Calculations on monoclinic MgAu₂SiS₂Se₂ (C2, monoclinic) with DFT-LDA yield a formation energy from the elements of -0.5 eV/atom.

With OFR2, we obtain for tetragonal SrPdSn₃ (I4mm, tetragonal) a formation energy from the elements of -0.6 eV/atom.

With GGA-PBEsol, we obtain for orthorhombic NbCr₂B₄ (Immm, orthorhombic) a formation energy from the elements of -0.6 eV/atom.

With r²SCAN+rVV10, we obtain for Nb4Cu3Rh (Pmmm) a formation energy from the elements of -0.1 eV/atom.

With MS1, we obtain for tetragonal Sn₂SiPTe₂ (P4̄m2, tetragonal) (remark: doubtful: it includes the strain energy of another functional's geometry) a formation energy from the elements of 0.2 eV/atom.

Calculations on Pt2Ni3TiAl6 (Amm2) with DFT-LDA (remark: doubtful: it includes the strain energy of another functional's geometry) yield a formation energy from the elements of -0.7 eV/atom.

Calculations on monoclinic NiCrF₅ (C2/c, monoclinic) with r²SCAN yield a formation energy from the elements of -2.6 eV/atom.

Calculations on trigonal PbMgS₂ (P3m1, trigonal) with r²SCAN yield a formation energy from the elements of -1.0 eV/atom.